{"formula": "Zr2GeSiO8", "sg": "I-4, #82", "case": "+1.5% biaxial strain in the (110) plane", "xc": "PBEsol", "strain energy Es [meV per atom]": 5.070, "mean in-plane stress σ∥ (positive = tensile) [GPa]": 5.280}
{"formula": "CsPbSnI5", "sg": "Fmmm, #69", "case": "+0.5% uniaxial strain along [010]", "xc": "PBE", "strain energy Es [meV per atom]": 0.069, "applied uniaxial stress (σ > 0 for tension) [GPa]": 0.107}
{"formula": "ordered Sn0.125Si0.875", "sg": "Cm, #8", "case": "+4.5% uniaxial strain along [100], other dimensions held", "xc": "r2SCAN", "remark": "doubtful", "strain energy Es [meV per atom]": 22.65}
{"formula": "CoPdSi2", "sg": "P21, #4", "case": "+1.6% biaxial strain in the (001) plane, other dimensions held", "xc": "PET-OMat-S (machine-learned potential)", "strain energy Es [meV per atom]": 7.312, "mean in-plane stress σ∥ (positive = tensile) [GPa]": 5.521}
{"formula": "diamond (carbon)", "case": "+3% biaxial strain in the (001) plane", "xc": "CHGNet 0.3.0+D3(BJ) (machine-learned potential)", "strain energy Es [meV per atom]": 19.66, "mean in-plane stress σ∥ (positive = tensile) [GPa]": 19.64}
{"formula": "Y3AlO6", "sg": "Cm, #8", "case": "+0.75% shear strain between [100] and [010]", "xc": "PBE", "strain energy Es [meV per atom]": 0.232, "shearing stress [GPa]": 0.712}
{"formula": "Si6GeSn5", "sg": "P3m1, #156", "case": "-3% biaxial strain in the (0001) plane", "xc": "GFN1-xTB (tight binding)", "strain energy Es [meV per atom]": 15.91, "mean in-plane stress σ∥ (positive = tensile) [GPa]": -3.188}
{"formula": "WMo2S4TeSe", "case": "sheet, +3% biaxial strain in its plane", "xc": "Stillinger-Weber (force field)", "strain energy Es [meV per atom]": 19.62, "mean in-plane stress (σxx + σyy)/2 (negative in compression) [N/m]": 3.231}
{"formula": "CdSnF6", "sg": "R-3, #148", "case": "+4.5% biaxial strain in the (0001) plane, other dimensions held", "xc": "PBE", "remark": "doubtful", "strain energy Es [meV per atom]": 4.393}
{"formula": "ordered SnS0.5Se0.5", "sg": "Pmm2, #25", "case": "-0.5% uniaxial strain along [010]", "xc": "PBE", "strain energy Es [meV per atom]": 0.249, "applied uniaxial stress (σ > 0 for tension) [GPa]": -0.585}
{"formula": "In2GaAs2Sb", "sg": "P3m1, #156", "case": "+5.4% shear strain between [1-100] and [0001]", "xc": "PET-OMAD-S (machine-learned potential)", "strain energy Es [meV per atom]": 5.004, "shearing stress [GPa]": 1.014}
{"formula": "ordered AlAs0.5Sb0.5", "sg": "P3m1, #156", "case": "-1% biaxial strain in the (0001) plane", "xc": "PBEsol", "strain energy Es [meV per atom]": 2.255, "mean in-plane stress σ∥ (positive = tensile) [GPa]": -1.373}